r²SCAN+D3(BJ) gives a neutral S-on-Se antisite (site 3 of 4) in TaPt2S2Se4 (Cm) (27-atom cell, from the pure elements) a defect formation energy of -0.08 eV. PET-OMAD-S+D3(BJ) (machine-learned potential) predicts that the Cd2ZnS2Te (11-20) surface (P3m1) (6.2 Å slab) has a surface formation energy of 0.49 J m-2. PBEsol predicts that La4Ni5PtMn2Si8 (I-42m) has a total magnetic moment per atom of 0.24 μB/atom. HISS gives Hf2TiV2Se10 (P-3m1) a maximum local spin moment of 1.921 μ_B.